low-density non-crystalline InGaZnO₄ (mass density 5.24 g/cm³), Ga atom (neighbours O at 1.83, 1.84 and 1.86 Å; H at 1.63 Å; nearest metal Zn at 3.10 Å; 1.63 Å from the defect) at an O vacancy holding one H (charge -1; as H on metal; the missing O was bonded to 1 In, 1 Ga and 1 Zn; nearest metals Zn at 1.6 Å, Ga at 2.1 Å, In at 2.7 Å, In at 3.6 Å and In at 3.7 Å) | r²SCAN (remark: not checked against measurements; a learned potential made the glass; metals trap two of the electrons, and in HSE06 such forms are almost never as stable as charge +1; includes a lasting rearrangement of the glass; without the cell's charged background, about 0.2 eV higher per unit of positive charge; with the core hole its sign may differ) | ΔEB(Ga 1s, initial state) with respect to the pristine-film Ga average: 0.76 eV | Ga 1s binding energy shift without final-state effects, relative to the same atom in the absence of the defect: 0.47 eV